PBEsol+DMFT run on Sc2TiMnAu8 in I4/mmm finished: largest persistent d-electron local moment in the paramagnet = 3.972 Bohr magnetons, maximum instantaneous local moment of a d shell = 4.052 Bohr magnetons
PBEsol+DMFT run on Ti2Ni2GeSi in P4mm finished: largest persistent d-electron local moment in the paramagnet = 0.099 Bohr magnetons, maximum instantaneous local moment of a d shell = 1.619 Bohr magnetons, quasiparticle mass renormalization = 1.293
PBEsol+DMFT run on Tl2NiBr5 in I4mm finished: largest persistent d-electron local moment in the paramagnet = 1.024 Bohr magnetons, maximum instantaneous local moment of a d shell = 1.397 Bohr magnetons
PBEsol+DMFT run on RhCu2Ga in P4/mmm finished: largest persistent d-electron local moment in the paramagnet = 0.036 Bohr magnetons, maximum instantaneous local moment of a d shell = 1.119 Bohr magnetons, quasiparticle mass renormalization = 1.052
PBEsol+DMFT run on FeCo2AlC in P4/mmm finished: largest persistent d-electron local moment in the paramagnet = 0.621 Bohr magnetons, maximum instantaneous local moment of a d shell = 1.825 Bohr magnetons, quasiparticle mass renormalization = 1.864
PBEsol+DMFT run on NiCo2GeSi2 in P4mm, using the RuCo2GeSi2 cell parameters finished: largest persistent d-electron local moment in the paramagnet = 0.287 Bohr magnetons, maximum instantaneous local moment of a d shell = 1.370 Bohr magnetons, quasiparticle mass renormalization = 1.383
PBEsol+DMFT run on MoAlN2 in I4_1/amd finished: largest persistent d-electron local moment in the paramagnet = 0.260 Bohr magnetons, maximum instantaneous local moment of a d shell = 1.706 Bohr magnetons, quasiparticle mass renormalization = 1.321
PBEsol+DMFT run on Ru2Ga3 in I4/mmm, under uniaxial strain of -0.75% in the [100] direction finished: largest persistent d-electron local moment in the paramagnet = 0.065 Bohr magnetons, maximum instantaneous local moment of a d shell = 1.437 Bohr magnetons, quasiparticle mass renormalization = 1.097
PBEsol+DMFT run on Hf4NbMo in Cmmm finished: largest persistent d-electron local moment in the paramagnet = 0.105 Bohr magnetons, maximum instantaneous local moment of a d shell = 1.762 Bohr magnetons, quasiparticle mass renormalization = 1.041
PBEsol+DMFT run on PtRhCuAl3 in I4/mmm finished: largest persistent d-electron local moment in the paramagnet = 0.075 Bohr magnetons, maximum instantaneous local moment of a d shell = 1.093 Bohr magnetons, quasiparticle mass renormalization = 1.051
PBEsol+DMFT run on VPdNi2Ge2 in P4mm, at 15 GPa finished: largest persistent d-electron local moment in the paramagnet = 0.660 Bohr magnetons, maximum instantaneous local moment of a d shell = 2.025 Bohr magnetons, quasiparticle mass renormalization = 1.448
PBEsol+DMFT run on GeCu2O4 in Fddd, biaxial ε_∥ = -1%, (110) plane finished: largest persistent d-electron local moment in the paramagnet = 0.856 Bohr magnetons, maximum instantaneous local moment of a d shell = 0.939 Bohr magnetons
PBEsol+DMFT run on AuRhO2 in P6_3/mmc finished: largest persistent d-electron local moment in the paramagnet = 0.024 Bohr magnetons, maximum instantaneous local moment of a d shell = 1.009 Bohr magnetons
PBEsol+DMFT run on AgCu2AlO4 in I-42m finished: largest persistent d-electron local moment in the paramagnet = 0.880 Bohr magnetons, maximum instantaneous local moment of a d shell = 0.952 Bohr magnetons
PBEsol+DMFT run on V2MoCr in Fm-3m finished: largest persistent d-electron local moment in the paramagnet = 0.316 Bohr magnetons, maximum instantaneous local moment of a d shell = 2.068 Bohr magnetons, quasiparticle mass renormalization = 1.239
PBEsol+DMFT run on SrTiIrGa in F-43m finished: largest persistent d-electron local moment in the paramagnet = 0.051 Bohr magnetons, maximum instantaneous local moment of a d shell = 1.673 Bohr magnetons
PBEsol+DMFT run on NbAl3 in P4/mmm finished: largest persistent d-electron local moment in the paramagnet = 0.071 Bohr magnetons, maximum instantaneous local moment of a d shell = 1.719 Bohr magnetons, quasiparticle mass renormalization = 1.048
PBEsol+DMFT run on VMo3N4 in P-6m2, +1.2% shear strain between [0001] and [1-100] finished: largest persistent d-electron local moment in the paramagnet = 0.090 Bohr magnetons, maximum instantaneous local moment of a d shell = 1.671 Bohr magnetons, quasiparticle mass renormalization = 1.130
PBEsol+DMFT run on MoPd in Pmma finished: largest persistent d-electron local moment in the paramagnet = 0.144 Bohr magnetons, maximum instantaneous local moment of a d shell = 1.794 Bohr magnetons, quasiparticle mass renormalization = 1.139
PBEsol+DMFT run on NiN in F-43m, using the MnN cell parameters finished: largest persistent d-electron local moment in the paramagnet = 0.118 Bohr magnetons, maximum instantaneous local moment of a d shell = 1.269 Bohr magnetons, quasiparticle mass renormalization = 1.265
PBEsol+DMFT run on B20 MnSi in P213, +2.25% biaxial strain in the (001) plane, other dimensions held finished: largest persistent d-electron local moment in the paramagnet = 0.950 Bohr magnetons, maximum instantaneous local moment of a d shell = 2.118 Bohr magnetons, quasiparticle mass renormalization = 2.195
PBEsol+DMFT run on ZrNiGe in P4/nmm finished: largest persistent d-electron local moment in the paramagnet = 0.117 Bohr magnetons, maximum instantaneous local moment of a d shell = 1.006 Bohr magnetons, quasiparticle mass renormalization = 1.309
PBEsol+DMFT run on CoNi5 in P-62m finished: largest persistent d-electron local moment in the paramagnet = 1.270 Bohr magnetons, maximum instantaneous local moment of a d shell = 1.753 Bohr magnetons, quasiparticle mass renormalization = 2.464
PBEsol+DMFT run on FePt2Mn in C2/m finished: largest persistent d-electron local moment in the paramagnet = 3.767 Bohr magnetons, maximum instantaneous local moment of a d shell = 3.900 Bohr magnetons
PBEsol+DMFT run on Mo2S2SeTe in P3m1 finished: largest persistent d-electron local moment in the paramagnet = 0.140 Bohr magnetons, maximum instantaneous local moment of a d shell = 1.819 Bohr magnetons, quasiparticle mass renormalization = 1.134
PBEsol+DMFT run on Sr2MnI6 in P-31m finished: largest persistent d-electron local moment in the paramagnet = 4.880 Bohr magnetons, maximum instantaneous local moment of a d shell = 4.892 Bohr magnetons
PBEsol+DMFT run on ScRhPtIn in I-4m2 finished: largest persistent d-electron local moment in the paramagnet = 0.028 Bohr magnetons, maximum instantaneous local moment of a d shell = 1.161 Bohr magnetons, quasiparticle mass renormalization = 1.034
PBEsol+DMFT run on Ca3NbSn2O9 in P-3m1 finished: largest persistent d-electron local moment in the paramagnet = 0.837 Bohr magnetons, maximum instantaneous local moment of a d shell = 1.485 Bohr magnetons
PBEsol+DMFT run on V2Pd5Pt in I4/mmm finished: largest persistent d-electron local moment in the paramagnet = 1.548 Bohr magnetons, maximum instantaneous local moment of a d shell = 2.340 Bohr magnetons, quasiparticle mass renormalization = 2.367
PBEsol+DMFT run on Au4Ni3 in I4/mmm finished: largest persistent d-electron local moment in the paramagnet = 0.383 Bohr magnetons, maximum instantaneous local moment of a d shell = 1.022 Bohr magnetons, quasiparticle mass renormalization = 2.445
PBEsol+DMFT run on tetragonal Mn3Ga, under uniaxial strain of +2% in the [001] direction finished: largest persistent d-electron local moment in the paramagnet = 2.968 Bohr magnetons, maximum instantaneous local moment of a d shell = 3.293 Bohr magnetons
PBEsol+DMFT run on Cs2KRhF6 in Fm-3m finished: largest persistent d-electron local moment in the paramagnet = 0.000 Bohr magnetons, maximum instantaneous local moment of a d shell = 0.793 Bohr magnetons